With r2SCAN, we obtain for a (10-11) slab of AlFe3Zr2 [P6_3/mmc, No. 194] an E_surf of 2.30 J/m^2.

With r2SCAN, we obtain for the (010) surface of ZrTi3N4 [Cmmm] an E_surf of 1.49 J/m^2.

Calculations on a (110) slab of CuGeAsSe [Pmn2_1, No. 31] with r2SCAN yield an E_surf of 0.41 J/m^2.

Calculations on a (001) slab of keutschite (Cu2AgAsS4) with r2SCAN yield an E_surf of 0.37 J/m^2.

With r2SCAN, we obtain for a (110) slab of PtMg2 [I4/mcm, No. 140] an E_surf of 1.12 J/m^2.

Calculations on a (001) slab of K2C2O4 [Pbam, No. 55] with r2SCAN+rVV10 yield an E_surf of 0.47 J/m^2.

Calculations on a (001) slab of Te17Se12 [P1, No. 1] with r2SCAN+rVV10 (remark: may be polar) yield an E_surf of 0.21 J/m^2.

Calculations on the (112) surface of ZrAl2Ge [I4/mmm] with PBEsol yield an E_surf of 1.21 J/m^2.